Simulation summary

We ran RPBE//r²SCAN+rVV10 on the etch step (*N)2Si(OH)2 + H2O(g) + NH3(g) → (*N)Si(OH)3 + *NH + NH3(g) (H2O breaking the Si-N back bond, with NH3 as the proton's relay; once the site has reacted with 1 H2O; the site also has a dative bond to *NH2) on (0001) surface of β-Si3N4 with 6.0 NH2 nm⁻² and 6.0 NH nm⁻² (1.50 nm² cell) (remark: not checked against measurements; other bonds change too) and found that its overall reaction energy, separated reactants to separated products is -1.48 eV, its reaction energy from the separated reactants to the separated products, at the best site found is -1.49 eV, its reaction energy to the adsorbed products, referenced to the separated reactants, excluding desorption is -1.47 eV and its desorption energy of the volatile product is -0.01 eV.
We ran r²SCAN on a Ga atom (bonded to 4 O; 3.63 Å from the defect) at an O vacancy (charge 0; the missing O was bonded to 3 Ga; nearest metals Ga at 1.4 Å, Ga at 1.7 Å, Ga at 2.1 Å, Ga at 3.1 Å and Ga at 3.6 Å) in amorphous In-Ga-O with In:Ga = 1:5 (remark: such values missed their lab check; a learned potential made the glass) and found that its ⁷¹Ga NMR quadrupolar coupling parameter C_Q is 19.4 MHz and its EFG asymmetry parameter η is 0.87.
When a Se-for-O substitution in alpha-TeO2 (with the pure elements as reservoirs) is calculated with r²SCAN with HSE06 band edges (remark: not checked against measurements), the formation energy with the Fermi level at midgap is 3.31 eV and the lowest-formation-energy charge state at midgap is 0.00 e.
We ran HSE06 on r²SCAN geometries on N on Se's site at the Se core of the 30° Shockley partial in ZnSe (space group F-43m) (Burgers vector 1/6⟨112⟩, line along ⟨110⟩, glide plane (111), lowest core structure found, one defect per 16.0 Å of line) (remark: the same calculation in r2SCAN missed its lab check in Si; includes the potential of a charged line, which depends on the cell) and found that its binding energy to the dislocation in charge state -1 (positive = attractive) is -0.22 eV.
We ran transition-state theory with Eckart tunneling on CCSD(T)//ωB97X-D3(BJ) on the gas-phase ligand exchange Sn(CH3)4 + Si2H6 → SnH(CH3)3 + CH3SiH2SiH3 (remark: not checked against measurements; its basis overbinds saddles with such heavy atoms, so the barrier is probably too low) and found that its log10(k∞/cm³ molecule⁻¹ s⁻¹) at 100 °C is -49.1, its log10(k∞/cm³ molecule⁻¹ s⁻¹) at 200 °C is -41.7, its log10(k∞/cm³ molecule⁻¹ s⁻¹) at 300 °C is -36.8 and its log10(k∞/cm³ molecule⁻¹ s⁻¹) at 400 °C is -33.4.
When the gas-phase dissociation MgCpCl⁻ → MgCl⁻ + Cp is calculated with ωB97M-V//ωB97X-D3(BJ) (remark: not checked against measurements), the dissociation energy at 0 K is 2.22 eV.
When randomly placed Pd atoms on Mo sites in Mo (space group Im-3m) (12.0 per 100 lattice sites) is calculated with GGA-PBEsol, the typical nearest-neighbour Pd–Pd separation is 2.95 Å, the typical nearest-neighbor distance from Pd to Mo is 2.71 Å and the typical nearest-neighbour Mo–Mo separation is 2.64 Å.
When the band of the antisymmetric C-H stretch of CH3 bonded to Si (the 2nd highest in wavenumber of 3 such; 2 modes per cell) at the reacting site after the step SiMe3(NMe2) → SiMe3* + NMe2* on GaN(10-10), clean surface (1.0 nm² cell) is calculated with r²SCAN+rVV10 (remark: the product may have lower forms), the intensity-weighted ⟨ν̃_harm⟩ is 3093 cm-1, the anharmonic wavenumber estimated from a Morse potential is 2964 cm-1 and the harmonic wavenumber with deuterium substituted for hydrogen is 2286 cm-1.